At the r2SCAN shifted to the HSE06 gap level, Ca2H3Br [P-3m1] shows a calculated offset of the absorption onset above the band gap of 0.31 eV, a direct absorption onset at α = 10 μm⁻¹ of 3.15 eV, a coefficient of direct absorption for 589 nm light of 0.00 per μm and an ideal PCE at 0.5 μm absorber thickness (direct transitions only) of 5.5 %.
At the r2SCAN shifted to the HSE06 gap level, AgNbMoO6 [P-31c] shows a calculated offset of the absorption onset above the band gap of 0.24 eV, a direct absorption onset at α = 10 μm⁻¹ of 2.59 eV, a coefficient of direct absorption for 589 nm light of 0.00 per μm and an ideal PCE at 0.5 μm absorber thickness (direct transitions only) of 15.5 %.
At the r2SCAN shifted to the HSE06 gap level, orthorhombic Li8Bi2Po [#71] shows a calculated offset of the absorption onset above the band gap of 0.39 eV, a direct absorption onset at α = 10 μm⁻¹ of 2.46 eV, a coefficient of direct absorption for 589 nm light of 4.4 per μm and an ideal PCE at 0.5 μm absorber thickness (direct transitions only) of 22.8 %.
According to r2SCAN shifted to the HSE06 gap, tetragonal CeCuNTe [#129] has a calculated offset of the absorption onset above the band gap of 0.05 eV, a direct absorption onset at α = 10 μm⁻¹ of 1.13 eV, a coefficient of direct absorption for 589 nm light of 48 per μm and an ideal PCE at 0.5 μm absorber thickness (direct transitions only) of 25.3 %.
At the r2SCAN+rVV10 shifted to the HSE06 gap level, monoclinic rhenium(IV) bromide [#12] shows a calculated offset of the absorption onset above the band gap of 0.16 eV, a direct absorption onset at α = 10 μm⁻¹ of 2.04 eV, a coefficient of direct absorption for 589 nm light of 23 per μm and an ideal PCE at 0.5 μm absorber thickness (direct transitions only) of 24.0 %.
According to r2SCAN shifted to the HSE06 gap with spin–orbit coupling, monoclinic ordered Cs1.5Na0.5MgPb [#6] has a calculated offset of the absorption onset above the band gap of 0.42 eV, a direct absorption onset at α = 10 μm⁻¹ of 1.05 eV, a coefficient of direct absorption for 589 nm light of 57 per μm and an ideal PCE at 0.5 μm absorber thickness (direct transitions only) of 0.1 %.
According to r2SCAN+rVV10 shifted to the HSE06 gap, stannite-type Cu2MnGeTe4 has a calculated offset of the absorption onset above the band gap of 0.09 eV, a direct absorption onset at α = 10 μm⁻¹ of 1.30 eV, a coefficient of direct absorption for 589 nm light of 20 per μm and an ideal PCE at 0.5 μm absorber thickness (direct transitions only) of 24.4 %.
At the r2SCAN shifted to the HSE06 gap level, K2Cr2PuS6 [C2/m] shows a calculated offset of the absorption onset above the band gap of 0.33 eV, a direct absorption onset at α = 10 μm⁻¹ of 3.14 eV, a coefficient of direct absorption for 589 nm light of 0.00 per μm and an ideal PCE at 0.5 μm absorber thickness (direct transitions only) of 12.5 %.